vdW-DF-C09 run on monoclinic K₄AgAuSb₂ (C2/m, no. 12) finished: harmonic mean of the directional hole effective masses = 1.583 mₑ
DFT (PBEsol) run on Al3InP2AsSb (Pm) finished: harmonic mean of the directional hole effective masses = 0.213 mₑ, maximum phonon frequency at Γ (simulation cell) = 416.8 cm-1, mixing energy relative to In₄P₂AsSb and Al₄P₂AsSb in the Pm structure = 8.131 meV atom⁻¹